Calculated properties

| Formula | Case | Method | Remark | Result |
|---|---|---|---|---|
| Be solute at the Σ5(310)[001] STGB in bcc Mo | solute on the Mo site 1.2 Å away from the interface plane, boundary area of 0.78 nm² per solute atom | r2SCAN | this method missed its lab check | segregation energy relative to a substitutional site in bulk Mo (negative = favorable segregation) -0.50 eV |
| Sc at the Mo(001)/TiN(001) coincidence interface | one solute per 0.79 nm² of interface, lattice-matched at 8:9 surface cells with a 45° twist, mismatch strain of -0.7% and -0.7% taken up by TiN | PBEsol | not checked against measurements; an idealized interface, with no sites tried inside the TiN | ΔE_seg for the most stable segregation site, bulk Mo substitutional reference (negative = attractive) -1.24 eV |
| copper at the coincidence-lattice interface between Mo(110) and the Si-terminated (111) face of cubic 3C-SiC | solute on an Mo site 1.0 Å from the interface, one per 0.84 nm², 6:5 cell match, 19.5° rotation, SiC strain 2.3% and 0.2% | r2SCAN | not checked against measurements; an idealized interface, with no sites tried inside the SiC | segregation energy relative to a substitutional site in bulk Mo (negative = favorable segregation) -0.42 eV |
| V at the Mo(110)/β-Si3N4(0001) coincidence interface | one solute per 1.05 nm² of interface, lattice-matched at 15:2 surface cells with a 19.5° twist, mismatch strain of 3.6% and 1.5% taken up by Si3N4 | PBEsol | not checked against measurements; an idealized interface, with no sites tried inside the Si3N4 | ΔE_seg for the most stable segregation site, bulk Mo substitutional reference (negative = attractive) -0.25 eV |
| Nb at the CSL interface of Mo(110) with two graphene layers | substitution on the most open Mo site at one solute atom per 1.12 nm², 16:22 surface-cell supercell, twisted 6.2°, graphene strained by -0.1% and -2.6% | r2SCAN+rVV10 | not checked against measurements; an idealized interface, with no sites tried inside the graphene | segregation energy relative to a substitutional site in bulk Mo (negative = favorable segregation) -0.57 eV |
| Ar at the coincidence interface of Mo(110) with Al-terminated α-Al2O3(0001) | substituting for Mo on the interface plane, one solute atom per 0.77 nm², matched at 11:4 surface cells, rotated by 7.1°, Al2O3 strained by 2.4% and -3.9% | r2SCAN | not checked against measurements; an idealized interface, with no sites tried inside the Al2O3; the cell's two interfaces act on each other across the thin layer; a lower, rearranged form isn't counted; the solute relaxes over 1 Å off that site | segregation energy relative to a substitutional site in bulk Mo (negative = favorable segregation) -4.07 eV |
| interfacial Mg at coincident Mo(110)/w-AlN(000-1) (N-terminated) | one solute per 0.84 nm² of interface, lattice-matched at 6:5 surface cells with a 19.5° twist, mismatch strain of 1.4% and -0.6% taken up by AlN | r2SCAN | not checked against measurements; an idealized interface, with no sites tried inside the AlN | ΔE_seg for the most stable segregation site, bulk Mo substitutional reference (negative = attractive) -1.16 eV |
| Sn impurity at the Mo(110)/bcc-Ta(110) coincidence-site-lattice interface | 0.63 nm² of interface per solute atom, supercell with 9:8 surface cells, rotation angle 19.5°, in-plane strains in Ta of 1.1% and 1.1% | PBEsol | not checked against measurements; an idealized interface, with no sites tried inside the Ta; an atom of the conductor has entered the other material | ΔE_seg for the most stable segregation site, bulk Mo substitutional reference (negative = attractive) -0.05 eV |